First-principles data

Task: estimate the GGA-PBEsol result for delafossite silver aluminium oxide [No. 166] (under biaxial strain of +0.8% in the (10-10) plane).
Answer: εs 10.8

Task: estimate the r²SCAN result for FrAgCu2TeSe [C2/m] (2 + 2 superlattice).
Answer: εs 6.8

Q: What does r²SCAN give for Ca2BiTaO6 [No. 148]?
A: The εs is 108.6.

Experiment gives ZnTiO3 (R-3) a static permittivity of 19 (microwave dielectric resonator).
Task: estimate the GGA-PBEsol result for LiNbO3-type ZnTiO3 [R3c].
Answer: εs 37.3

Q: What does GGA-PBEsol give for K2SCl4Br2 [No. 87]?
A: The εs is 10.0.

Task: estimate the GGA-PBEsol result for SrSnF6 [No. 148].
Answer: εs 4.7

Q: What does GGA-PBEsol give for Ca3Mg3N4 [No. 5] (remark: doubtful)?
A: The εs is 19.1.

Q: What does r²SCAN give for Sr2Ag2MgO2Se2 [I4/mmm]?
A: The εs is 16.9.

Task: estimate the GGA-PBEsol result for NaIrSe2 [No. 160] (remark: doubtful).
Answer: εs 16.4

Task: estimate the GGA-PBEsol result for HfZr2N4 [No. 8] (remark: doubtful).
Answer: εs 46.2

Q: What does GGA-PBEsol give for Pt4Sn3SiS4 [No. 1] (remark: doubtful)?
A: The εs is 24.7.

Measurements on unstrained AlAs (zincblende, F-43m) find a static permittivity of 10.1 (298 K).
Q: What does GGA-PBEsol give for zinc-blende aluminium arsenide (+1.5% uniaxial strain parallel to [110])?
A: The εs is 11.6.